First-principles data

According to r²SCAN+rVV10//rev-vdW-DF2, the reaction Ru(Me-amd)2* + H* → Ru(Me-amd)* + HMe-amd* on Ru(0001) (HMe-amd: N,N'-dimethylacetamidine, Me-amd: N,N'-dimethylacetamidinate) (remark: the same calculation in rev-vdW-DF2 missed its lab check; the path may rise further; a much lower path may exist; only an estimate, as no saddle converged) has an activation energy Ea (reference: reactants adsorbed separately) of 1.37 eV.

At the r²SCAN+rVV10//rev-vdW-DF2 level, *CH₂C(O)CHC(CH₂)O + *O → *CH₂C(O)CHC(CH)O + *OH on Mo(321) (remark: the same calculation in rev-vdW-DF2 missed its lab check) shows an activation energy Ea (reference: reactants adsorbed separately) of 1.30 eV.